Computed values

Sb2Se3, two-dimensional crystal by GGA-PBEsol -> mean distance to the nearest neighbour 2.629 Å, height between the outermost atoms 6.959 Å, lattice constant a 3.926 Å, lattice constant b 14.15 Å, mean distance from Se to its nearest neighbour 2.635 Å
Au2CuSn3 (P-3m1), (10-10) surface, 11.1 Å film by r²SCAN -> work function 4.5 eV
ordered NbAs0.5P0.5 (Imm2, #44) by DFT-LDA -> lowest optical phonon at the zone centre (negative if imaginary) 162.3 cm⁻¹
Ti4CN3 (11-20) (R-3m, #166), slab thickness = 6.0 Å by r²SCAN -> mean distance to the nearest neighbour 2.007 Å, distance between the film's outermost nuclei 4.594 Å, shortest distance between two atoms 1.980 Å
ZrTi2GeO8 (Pm, #6), neutral vacancy on the O sublattice (site 4 of 8), 24-atom simulation cell by GGA-PBEsol -> calculated widest gap near the Fermi level 2.070 eV, calculated gap between filled and empty levels 2.070 eV
Mn2ZnAl (P4/mmm), (110) surface, 5.8 Å film by GGA-PBE -> density of states within about 0.2 eV of the Fermi level 0.737 states/eV per atom, spin polarisation near the Fermi level -18.77 %, largest spin moment on one atom 3.308 μB
Bi4Sb2Te9, neutral Sb vacancy in a sheet, 30-atom cell by r²SCAN (remark: doubtful: the cell, or its vacuum, may be too small for this result) -> mean outward shift of the defect site's first shell of neighbours 0.261 Å, largest shift of a host atom 0.911 Å
HfZrS2Te2, two-dimensional crystal by PBEsol0 -> calculated band gap 0.8 eV
In4TeSeS2 (Cm, #8), two-dimensional crystal, 3-layer by r²SCAN+D3(BJ) (remark: doubtful) -> ionization energy 5.4 eV
Co2PtNiSi4 (Pm) by PET-OMat-S (machine-learned potential) -> energy of formation -0.6 eV/atom
ordered Ga0.5Al0.5N (11-20) (P3m1, #156), slab thickness = 9.4 Å by vdW-DF -> electron affinity 3.4 eV
ordered InSe0.5S0.5 (R3m, #160), two-dimensional crystal, 1-layer slab by PBE+D3(BJ) (remark: doubtful) -> ionization energy 6.3 eV